{"formula": "RbKCaSnO4", "sg": "P2/m", "case": "-3% biaxial strain in the (001) plane", "xc": "DFT-r2SCAN", "lowest q = 0 optical phonon frequency ν_opt (minus sign if imaginary) [cm-1]": 83.92, "average high-frequency dielectric constant": 3.395, "long-wavelength refractive index n∞ averaged over polarisation directions": 1.842}
{"formula": "HfZrTiSe6", "sg": "No. 149", "case": "pressure: 0.5 GPa", "xc": "r2SCAN+D3(BJ)", "theoretical Eg [eV]": 0.28}
{"formula": "LaCoGa3", "sg": "I4mm", "case": "on the lattice of LaCoSi3", "xc": "WC", "electronic DOS in a window of about ±0.2 eV centered on the Fermi energy [states/eV per atom]": 0.751}
{"formula": "ZrTi2O6", "sg": "No. 8", "xc": "r2SCAN+D3(BJ)", "mean atomic volume [Å³ per atom]": 11.5}